First-principles data

Task: estimate the DFT-PBEsol result for Mo4ZnC2P (P-6m2).
Answer: B0 212 GPa

Task: estimate the DFT-r2SCAN result for TiMgSiO5 (Cc, No. 9) (remark: without LO-TO splitting).
Answer: top zone-centre optical mode 1009 cm⁻¹

Task: estimate the DFT-HSE06 result for TiHfO (P3m1, No. 156).
Answer: ΔHf -1.77 eV atom⁻¹

Task: estimate the DFT-HSE06 result for Sn2Hg3Se4Te (R3m, No. 160).
Answer: calculated bandgap 0.00 eV

Task: estimate the vdW-DF3-opt1 result for NaCsS (P-6m2, No. 187).
Answer: hole eff. mass (directional harmonic avg.) 0.727 m0, VRH shear modulus G 11.02 GPa, polycrystalline Young's modulus (Hill) 28.33 GPa, single-crystal elastic constant C11 45.83 GPa and single-crystal elastic constant C12 23.62 GPa

Task: estimate the DFT (LDA) result for AuPd (P-3m1, No. 164).
Answer: electronic density of states near the Fermi level (within about 0.2 eV) 1.067 states/eV per atom and ⟨vF⟩ 3.346 10⁵ m/s

Task: estimate the DFT-r2SCAN result for CuGeBi (F-43m, No. 216).
Answer: electronic density of states near the Fermi level (within about 0.2 eV) 0.300 states/eV per atom, ⟨vF⟩ 6.737 10⁵ m/s, single-crystal elastic constant C11 114.2 GPa, single-crystal elastic constant C12 55.42 GPa and single-crystal elastic constant C44 -6.68 GPa

Task: estimate the PET-MAD-S 1.6 (machine-learned potential) result for ZnPtHf4 (P4/mmm, No. 123).
Answer: B0 120 GPa